[PBEsol at r2SCAN's lattice] c-BN, pair made of C incorporated on the B sublattice and a H interstitial, C3v-symmetric defect, net charge +1: H–N bond length at the defect (96-site supercell, single k-point) = 1.062 Å, H···N distance from the defect's H to the nearest acceptor it faces (96-site supercell, single k-point) = 2.022 Å, C–H bond length at the defect (96-site supercell, single k-point) = 1.243 Å
[r2SCAN on HSE06 geometries] sapphire (Al₂O₃), Fe incorporated on the Al sublattice, charge 0, spin 5/2, about C3 symmetry, nucleus: O with 3 Al at 1.85 to 1.97 Å and 1 Fe at 2.07 Å, 2.07 Å from the atom with the most spin, mean of 3 alike: CQ(¹⁷O) = 2.27 MHz, net spin within the atom's Voronoi cell = 0.098 electrons
[ωB97M-V//r2SCAN+rVV10] NH₂/NH-terminated amorphous Si₃N₄ (4.3 NH₂/nm², 4.3 NH/nm²), reaction [C4H10O3Si]H* + MoO2Cl2 → [C4H10O3Si]MoO2Cl* + HCl at a full inhibitor layer of butyltrihydroxysilane (bound by Si(nBu)(OH)3 + NH2* → SiC4H11O3* + NH3; 3.4 per nm²), A = 1.16 nm² per cell (remark: not checked against measurements; an unconfirmed saddle; its edge-sharing tetrahedra may be unusually reactive; one patch of a glass that a learned potential made; the slab has a lower form): ETS − E(separated reactants) = 0.05 eV, activation barrier relative to the adsorbed state = 0.74 eV
[binary-encounter-Bethe (BEB) theory on Hartree-Fock orbitals with an ωB97M-V threshold] gaseous Mo(CO)3(PF3), name: tricarbonyl(trifluorophosphine)molybdenum (remark: not checked against measurements; Hartree-Fock's electronic state may differ from DFT's): total cross section for ionization by electron impact at 70 eV = 17.6 Å², total cross section for ionization by electron impact at 100 eV = 18.1 Å², total cross section for ionization by electron impact at 200 eV = 15.6 Å², total cross section for ionization by electron impact at 500 eV = 9.82 Å², total cross section for ionization by electron impact at 1000 eV = 6.14 Å²
[binary-encounter-Bethe (BEB) theory on Hartree-Fock orbitals with an ωB97M-V threshold] gaseous AlMe2(O2CH), name: (formato)dimethylaluminium (remark: not checked against measurements): total cross section for ionization by electron impact at 10 eV = 0.00677 Å², total cross section for ionization by electron impact at 12 eV = 0.303 Å², total cross section for ionization by electron impact at 15 eV = 1.18 Å², total cross section for ionization by electron impact at 20 eV = 3.87 Å², total cross section for ionization by electron impact at 30 eV = 8.03 Å², total cross section for ionization by electron impact at 50 eV = 11.7 Å²
[ωB97X-D3(BJ)] gaseous Sn(NCO)4⁻, doublet, anion of: tetrakis(isocyanato)tin: Sn partial atomic charge (Hirshfeld) = 0.67 e, least positive Hirshfeld charge on one isocyanato ligand = -0.45 e, most positive Hirshfeld charge on one isocyanato ligand = -0.39 e, integrated spin density on the Sn atom (Hirshfeld partitioning) = 0.53, lowest Hirshfeld spin population on one isocyanato ligand = 0.04, highest Hirshfeld spin population on one isocyanato ligand = 0.19
[r2SCAN on r2SCAN+rVV10 geometries] freestanding ZrO₂ membrane with (100) faces and 6 cation layers, derived from the polar oIII polymorph (Pca2_1), polar axis [001], NH occupying surface O sites at a coverage of 1 per 26 Å² on each face (remark: not checked against measurements; sensitive to the arrangement of H): magnitude of the vacuum potential step across the slab = 0.00 eV
[BEEF-vdW on rev-vdW-DF2 geometries] bare Co(0001), ordered monolayer of the sulfonic acid C12H26O3S (R-SO3H → RSO3* + ½ H2, R = dodecyl), 4.76 molecules per nm², 1 per cell (remark: not checked against measurements; uncertain by about 0.2 μB): coating-induced spin moment change of the ferromagnetic slab = 0.0 μB per molecule
[HSE06-D3(BJ)//r2SCAN+rVV10] H-Si(100) surface (2×1, 1 H on each dimer atom), etch step (*Si)2(*SiH)SiH + HCl(g) → (*Si)2SiHCl + *SiH2 (HCl breaking the Si-Si dimer bond; doped with As; As in place of a subsurface Si, two bonds from the site), simulation cell of 1.18 nm² (remark: not checked against measurements; a state is metallic, and so sensitive to the k-mesh; its electronic state is in doubt): ΔE_ads prior to reaction (< 0 when bound) = -0.18 eV
[r2SCAN+rVV10] bare Ru(0001), reaction Hf(NMe2)4 → Hf(NMe2)3* + NMe2* (Hf(NMe2)4 = tetrakis(dimethylamido)hafnium) at a full inhibitor layer of benzaldehyde (bound by benzaldehyde → C7H5O* + ½ H2; 2.5 per nm²), less one molecule per cell,, 1.57 nm² cell (remark: not checked against measurements; the inhibitors move aside, over an unknown barrier): ETS − E(separated reactants) = 0.43 eV, activation barrier relative to the adsorbed state = 1.36 eV, ETS(inhibited) − ETS(uninhibited), each at its best site = 3.62 eV, energy change of reaction from isolated reactants to adsorbed products = -1.72 eV
[ωB97M-V//ωB97X-D3(BJ)] the gas-phase dissociative ionization e⁻ + SiMe2(OH) → SiMe(OH) + CH3⁺ + 2 e⁻ (remark: not checked against measurements): thermochemical threshold at 0 K = 11.84 eV
[rev-vdW-DF2] CH₂CO adsorbate on Pt(111): ZPE change on adsorption = 0.09 eV, net adsorbate charge (Bader partitioning of the electron density) = 0.01 e, adsorbate-induced work function change, one adsorbate per 1.29 nm² = -0.11 eV, highest adsorbate normal-mode frequency (harmonic approximation) = 3013 cm-1
[LC-ωPBE-D3(BJ)/SMD//B3LYP-D4] aq. reaction producing SiH₃(NH₂) + SiH₃(OH) from H₂O + SiH₃(NHSiH₃), undissociated species, c = 1 mol/L, pure H2O as implicit solvent only (remark: checked against only a few measurements): reaction free energy at 25 °C = -26.0 kJ mol⁻¹
[r2SCAN on HSE06 geometries] zinc-blende SiGe, pair made of P incorporated on the Ge sublattice and a Si vacancy, an ordered alloy, charge -1, spin 1, about C3v symmetry, nucleus: Ge with 4 Si at 2.40 to 2.42 Å, 4.12 Å from the atom with the most spin, mean of 6 alike (remark: the ground state is unsure; the isotropic part lacks core polarization): ⁷³Ge Fermi contact hyperfine interaction = -5.15 MHz, ⁷³Ge axial hyperfine parameter b (defined by A∥ = a + 2b) = -0.94 MHz
[PBEsol (partly with r2SCAN force constants) + T-matrix and Boltzmann transport] cubic diamond (C), Ge at a substitutional site, neutral defects, 1 × 10²⁰ cm⁻³, 300 K, RTA (remark: the same calculation in r2SCAN missed its lab check): frequency below which phonons contribute 50% of κL = 7.2 THz, phonon mean free path at 50% cumulative thermal conductivity = 190 nm
[RPBE//rev-vdW-DF2] dissociation of adsorbed CNC(CH₃)NCHO into adsorbed CHNC(CH₃)NC and O on Ir(111) (remark: not checked against measurements): surface reaction energy ΔE, each adsorbate in its own cell = 0.34 eV
[scalar-relativistic r2SCAN] pair of neutral Sc and Lu atoms in vacuum, interaction energy as a fraction of the bare internuclear repulsion, lowest state identified (remark: not checked against measurements): screening function χ at an internuclear separation of 1.3 Å = 0.00212, screening function χ at an internuclear separation of 1.4 Å = 0.00147, screening function χ at an internuclear separation of 1.5 Å = 0.00102, screening function χ at an internuclear separation of 1.6 Å = 0.000694, screening function χ at an internuclear separation of 1.8 Å = 0.000287, screening function χ at an internuclear separation of 2 Å = 8.49e-05
[G0W0@r2SCAN + r2SCAN relaxation energies] CaF2 (Fm-3m), Sc on Ca's site (remark: less sure for a partly filled d or f shell; the host's gap may be too narrow; not converged with the cell's size; not checked against measurements): transition level ε(+/0) measured from the VBM = 8.77 eV
[LAK + Landauer transport] Σ29 (520)[001] symmetric tilt grain boundary in rock-salt TiN (remark: the same calculation in r2SCAN missed its lab check on pure metals' clean boundaries): area-specific resistance = 1.55 fΩ m², 1 − T̄ (T̄ = mean electron transmission probability) = 65.2 %, ballistic Landauer conductance per unit area = 0.4201 ×10¹⁵ S/m²
[B2GP-PLYP-D3(BJ)//ωB97X-D3(BJ)] dissociative ionization of gaseous Ga(NCO) to Ga + NCO⁺ + 2 e⁻ by electron impact (remark: not checked against measurements): thermochemical threshold at 0 K = 16.49 eV
[transition-state theory on ωB97M-V//r2SCAN+rVV10] non-crystalline Ta₂O₅ with 4.7 surface OH groups per square nanometer, tricarbonyl(trimethylenemethane)ruthenium adsorbed on a full inhibitor layer of aniline (bound by aniline + OH* → C6H6N* + H2O; 3.9 per nm²), less one molecule per cell,, 1.27 nm² supercell, gas pressure 10 Pa (remark: not checked against measurements; one patch of a glass that a learned potential made; the slab has a lower form; with estimated vibrations): log10(θ) at adsorption-desorption equilibrium for the intact molecule, 250 °C, reactions ignored = -7.5
[ωB97X-D3(BJ)] gaseous Ru(OMe)3⁺, triplet, cation of: trimethoxoruthenium: ZPE = 3.428 eV
[r2SCAN] amorphous In-Ga-Zn oxide (In:Ga:Zn = 4:2:3), O atom (bonded to 1 In and 2 Zn; to 2 In and 2 Zn without the defect; 3.50 Å from the defect) at an O vacancy (charge 0; the missing O was bonded to 1 In, 1 Ga and 1 Zn; nearest metals In at 1.4 Å, Zn at 1.9 Å, Zn at 2.7 Å, Ga at 3.1 Å and In at 3.4 Å) (remark: not checked against measurements; a learned potential made the glass; with the core hole its sign may differ): O 1s binding energy shift in the initial-state approximation, relative to the O mean in the pristine film = -0.29 eV, O 1s binding energy shift without final-state effects, relative to the same atom in the absence of the defect = -0.34 eV
[ωB97M-V/SMD//B3LYP-D4] H₃PO₄-mediated Si–O bond scission in aqueous Si(OH)₃-OAl(OH)₂(H₂O) (a molecular model of aluminum silicate), 3 additional explicit water molecules, 1 M etchant, associative mechanism (remark: this method missed its lab check; includes the metal's uptake of water; the metal may hold too few waters; forms with a further bridge, which can be much lower, were left out): E_elec(PC) rel. to isolated reactants = -75.3 kJ mol⁻¹
[rev-vdW-DF2//r2SCAN+rVV10] clean (110) surface of tungsten, reaction Hf(NMe2)4 → C8H23HfN4* + H* (by C-H scission; Hf(NMe2)4 = tetrakis(dimethylamido)hafnium) at a full inhibitor layer of butyl(dimethylamino)dimethylsilane (bound by SiMe2(nBu)(NMe2) → SiC8H20N* + ½ H2; 2.0 per nm²), less one molecule per cell,, A = 1.48 nm² per cell (remark: not checked against measurements; other bonds change too): energy change of reaction from isolated reactants to adsorbed products = -1.19 eV
[HSE06 on r2SCAN geometries] amorphous InGaZnO_x (In/Ga/Zn molar ratio 2/1/1), Ga atom (bonded to 5 O; to 6 O without the defect; 2.80 Å from the defect) at interstitial H (charge -1; as a hydroxyl; nearest metals Ga at 2.4 Å, Ga at 2.7 Å, In at 2.7 Å, Ga at 2.8 Å and Ga at 3.1 Å) (remark: such values missed their lab check; a learned potential made the glass; the structure isn't a minimum in HSE06; it may ionize in a larger cell; metals trap two of the electrons, and in HSE06 such forms are almost never as stable as charge +1): ⁷¹Ga quadrupolar coupling constant C_Q = -17.4 MHz
[r2SCAN+rVV10] clean cubic TaN(100) in a distorted geometry, surface Ta atom (bonded to 5 N, and to F and Mo of the adsorbate; 0.2 Å below the adsorbate-free surface's top heavy atom) beside reacted MoF6 (split into F5Mo (on N and Ta) and F (on Ta)), adsorption density 0.65 nm⁻² (remark: the thin slab distorts; the surface is metastable, as it has a lower form; other products may be lower): distance from Ta to its nearest bonded N neighbour = 2.11 Å, maximum Ta–N bond length = 2.47 Å, length of the Ta-F bond to the adsorbed species = 1.96 Å, length of the Ta-Mo bond to the adsorbed species = 2.54 Å
[r2SCAN+rVV10//rev-vdW-DF2] CH₃NCH₂ adsorbed on the Si-terminated TaSi₂(101̄2) surface (remark: the same calculation in rev-vdW-DF2 missed its lab check on binding energies): ΔG_ads (harmonic approximation, 200 °C, 10 Pa) = -0.67 eV, ΔG_ads (harmonic approximation, 300 °C, 10 Pa) = -0.39 eV, ΔG_ads (harmonic approximation, 400 °C, 10 Pa) = -0.11 eV
[a collision-limit estimate on ωB97M-V//PBE0-D3(BJ)] gas-phase reaction VI3 → VI2 + I (remark: not checked against measurements; unsure, as CCSD(T) disagrees): log₁₀ of the upper-bound high-pressure-limit rate coefficient in s⁻¹ at 200 °C = -3.0, log₁₀ of the upper-bound high-pressure-limit rate coefficient in s⁻¹ at 300 °C = 0.2, log₁₀ of the upper-bound high-pressure-limit rate coefficient in s⁻¹ at 400 °C = 2.5
[r2SCAN] low-density amorphous InGaZnO₄ (5.53 g/cm³), O atom (bonded to 2 Ga and 1 Zn; 2.88 Å from the defect) at an O vacancy holding one H (charge -1; as H on metal; the missing O was bonded to 4 In; nearest metals In at 1.9 Å, In at 2.0 Å, In at 2.5 Å, In at 2.7 Å and Ga at 3.6 Å) (remark: such values missed their lab check; a learned potential made the glass; metals trap two of the electrons, and in HSE06 such forms are almost never as stable as charge +1; includes a lasting rearrangement of the glass): ¹⁷O quadrupole coupling constant (C_Q) = 5.87 MHz, EFG tensor asymmetry = 0.35
[HSE06] cubic Y2O3 (Ia-3), interstitial O, in its lowest form at each charge (remark: not checked against measurements): formation energy change ΔE_form of the defect in charge state 0 for a -1.5% hydrostatic change in cell volume = 109 meV, formation energy change ΔE_form of the defect in charge state 0 for a +1.5% hydrostatic change in cell volume = -107 meV, ΔEf at -2% biaxial strain in the (001) plane, lowest-energy defect orientation, q = 0 = 96 meV, ΔEf at +2% biaxial strain in the (001) plane, lowest-energy defect orientation, q = 0 = -203 meV, formation energy at -1% strain under [110] uniaxial stress relative to the unstrained crystal, charge state 0, energetically most favourable orientation = -11 meV, formation energy at +1% strain under [110] uniaxial stress relative to the unstrained crystal, charge state 0, energetically most favourable orientation = -77 meV
[scalar-relativistic CCSD(T)] pair of neutral H and P atoms in vacuum, zero of energy at infinitely separated atoms, lowest electronic state obtained (remark: not checked against measurements): interaction energy at a separation of 1.2 Å = -2.364 eV